First-principles data

compound; symmetry; system; method; remark; result
GeSi2O6; C222; +3% uniaxial strain along [010]; rigid-ion Morse (force field); -; "energy relative to the unstrained structure 4.469 meV/atom; uniaxial stress σ (positive in tension) 3.293 GPa"
Sc₃In₃AlN₇; Cm; +2% biaxial strain in the (001) plane; MACE-MPA-0 (machine-learned potential); -; "energy relative to the unstrained structure 11.16 meV/atom; mean in-plane stress σ_∥ (positive = tensile) 7.358 GPa"
ordered Ba₀.₅Sr₀.₅ZrO₃; Pmm2; +1.5% biaxial strain in the (001) plane; GGA-PBE; -; "energy relative to the unstrained structure 6.321 meV/atom; mean in-plane stress σ_∥ (positive = tensile) 4.450 GPa"
CdHgS2; R3m; -2.4% biaxial strain in the (0001) plane; r²SCAN; -; "energy relative to the unstrained structure 9.092 meV/atom; mean in-plane stress σ_∥ (positive = tensile) -2.272 GPa"
PdNi₃; P4/mmm; -3.6% uniaxial strain along [110]; MEAM (force field); -; "energy relative to the unstrained structure 6.554 meV/atom; uniaxial stress σ (positive in tension) -4.667 GPa"
BaHg2As2; I4/mmm; +2.4% uniaxial strain along [110], other dimensions held; PET-OMAD-S (machine-learned potential); -; "energy relative to the unstrained structure 2.718 meV/atom; uniaxial stress σ (positive in tension) 1.341 GPa"
Al₇PAs₆; Imm2; -0.5% biaxial strain in the (001) plane; GFN1-xTB (tight binding); -; "energy relative to the unstrained structure 0.287 meV/atom; mean in-plane stress σ_∥ (positive = tensile) -0.421 GPa"
BaTiO₃; Amm2; +2% biaxial strain in the (001) plane; LDA; -; "energy relative to the unstrained structure 10.79 meV/atom; mean in-plane stress σ_∥ (positive = tensile) 7.045 GPa"
ordered Ge₁.₅Si₁.₅N₄; C2; +1.5% shear strain between [010] and [001]; LDA; -; "energy relative to the unstrained structure 1.301 meV/atom; shear stress τ 2.722 GPa"
CdSnO₃; C2/m; -1.6% biaxial strain in the (100) plane; GGA-PBEsol; -; "energy relative to the unstrained structure 3.778 meV/atom; mean in-plane stress σ_∥ (positive = tensile) -2.598 GPa"
PbZrO₃; P4mm; -2.25% biaxial strain in the (001) plane; LDA; -; "energy relative to the unstrained structure 10.20 meV/atom; mean in-plane stress σ_∥ (positive = tensile) -5.080 GPa"
Sr₂InVO₆; Fm-3m; +2.25% shear strain between [110] and [001]; MACE-MPA-0 (machine-learned potential); -; "energy relative to the unstrained structure 1.239 meV/atom; shear stress τ 1.354 GPa"
Fe₂CoNi; I-4m2; +2.4% uniaxial strain along [110], other dimensions held; PET-OMat-S (machine-learned potential); -; "energy relative to the unstrained structure 5.702 meV/atom; uniaxial stress σ (positive in tension) 6.522 GPa"
CsPbBr₂Cl; P4/mmm; +1.6% biaxial strain in the (100) plane; SevenNet-0+D3(BJ) (machine-learned potential); -; "energy relative to the unstrained structure 3.382 meV/atom; mean in-plane stress σ_∥ (positive = tensile) 0.819 GPa"
LiNbO₃; P4mm; +1.12% shear strain between [001] and [110]; revPBE; doubtful: it relaxed to a cell whose proportions differ from the given one's by over 8%; "energy relative to the unstrained structure 0.114 meV/atom; shear stress τ 0.237 GPa"
VS₂; -; two-dimensional crystal, +3% uniaxial strain in its plane, at right angles to a shortest lattice vector, other dimensions held; PET-OMat-S (machine-learned potential); -; "energy relative to the unstrained structure 6.631 meV/atom; uniaxial membrane stress (negative in compression) 2.399 N/m"